First-principles data

UCuTlS3 (Cmcm)
functional: r2SCAN
shortest Cu–S bond length: 2.29 Å
shortest U–S bond length: 2.72 Å
shortest Tl–S bond length: 3.30 Å

Ca5Sb3O (I4/mcm)
functional: r2SCAN+rVV10
shortest Ca–O bond length: 2.20 Å
shortest Ca–Sb bond length: 3.13 Å